DFT results

Q: What does PBE0@PBE give for a sheet of Zr2Se3S (space group Cm) (2 layers)?
A: The electron affinity (EA) is 4.59 eV.

Q: What does DFT-PBEsol give for the (11-20) surface of InGaO₃ (space group No. 161) (5.3 Å slab)?
A: The valence band maximum below the vacuum level is 6.79 eV.